Q: What does r2SCAN give for a pair of boron and hydrogen interstitials in copper in Fm-3m (supercell: 108 sites, separation: 2.73 Å, shared host neighbors: 2, Cu neighbors: 6 for B, 6 for H) (remark: not checked against measurements; the lone B has another site of nearly the same energy)?
A: The binding energy (positive if they attract) is -0.050 eV.